Simulation summary

Al atom occupying an W site in amorphous W2N, mean across local environments, one per site | PBEsol on r²SCAN geometries (remark: not checked against measurements; a learned potential made the glass; some hops end in hardly any well; sites were chosen for an easy hop of the host's atom) | vacancy-hop activation energy relative to W self-diffusion (migration barrier difference minus binding energy): -0.92 eV